Task: estimate the PET-OMat-S (machine-learned potential) result for AgGa2AsSe2 [I-4m2] (remark: without LO-TO splitting).
Answer: highest phonon wavenumber at q = 0 (without LO–TO splitting) 255 cm-1